Simulation summary

DFT-r2SCAN gives P incorporated on the As sublattice in LaPtAs (P6_3/mmc) (sublattice concentration 1/12) a density of states N(E) averaged over approximately EF ± 0.4 eV of 0.310 states/eV per atom.

DFT-HSE06 predicts that Ca substituting for Y in Y3Ge5 (P-62c) (1 in 12) has a density of states N(E) averaged over approximately EF ± 0.4 eV of 0.274 states/eV per atom.

DFT-r2SCAN gives Cu incorporated on the Pd sublattice in YPdZnGe2 (I-4m2) (sublattice concentration 1/5) a density of states N(E) averaged over approximately EF ± 0.4 eV of 0.202 states/eV per atom.

DFT-PBEsol gives Ni incorporated on the Fe sublattice (next to 4 Co and 4 Fe) in inverse Heusler Fe2CoGe (sublattice concentration 1/16) a density of states N(E) averaged over approximately EF ± 0.4 eV of 0.664 states/eV per atom, a spin polarization P close to the Fermi level of -7.29 %, a net spin magnetisation per cell of 38.29 μB and a largest atomic spin magnetic moment of 2.671 μB.

DFT-PBEsol predicts that La6Sn2Te3S (P-1) has a density of states N(E) averaged over approximately EF ± 0.4 eV of 0.457 states/eV per atom.

AM05 gives a neutral Hf vacancy in Hf3RhCo2Al3 (P31m) (27 atoms per supercell) a density of states N(E) averaged over approximately EF ± 0.4 eV of 0.704 states/eV per atom.

DFT-PBEsol predicts that Ti5Ta (P2/m) (remark: doubtful: it relaxed to a cell whose proportions differ from the given one's by over 8%) has a density of states N(E) averaged over approximately EF ± 0.4 eV of 1.558 states/eV per atom.

r2SCAN+rVV10+SOC gives alpha′-Ag3In (Pm-3m) a density of states N(E) averaged over approximately EF ± 0.4 eV of 0.310 states/eV per atom.

AM05 predicts that HfZr3CN3 (Pm-3m) has a density of states N(E) averaged over approximately EF ± 0.4 eV of 0.306 states/eV per atom.

DFT-r2SCAN gives Zr6GaO (R-3) a density of states N(E) averaged over approximately EF ± 0.4 eV of 0.796 states/eV per atom.

DFT-r2SCAN gives Ge substituting for Sb in Pt6CuSb (Fm-3m) (1 in 4) a density of states N(E) averaged over approximately EF ± 0.4 eV of 0.697 states/eV per atom.

DFT-r2SCAN gives Sb substituting for Si in SrPt3Si2 (P6/mmm) (5.56% Sb) a density of states N(E) averaged over approximately EF ± 0.4 eV of 0.445 states/eV per atom.

DFT-HSE06 gives LaAgIn5 (P4/mmm) a density of states N(E) averaged over approximately EF ± 0.4 eV of 0.374 states/eV per atom.

DFT-PBEsol gives W incorporated on the Nb sublattice in NbVSb4 (Cm) (sublattice concentration 1/6) a density of states N(E) averaged over approximately EF ± 0.4 eV of 0.396 states/eV per atom.

HSE12s predicts that a neutral Pt vacancy in Ca2PtPd3Al4 (P-4m2) (40 atoms per supercell) has a density of states N(E) averaged over approximately EF ± 0.4 eV of 0.374 states/eV per atom.

r2SCAN+SOC predicts that pyrite-type PdSe2 has a density of states N(E) averaged over approximately EF ± 0.4 eV of 0.555 states/eV per atom.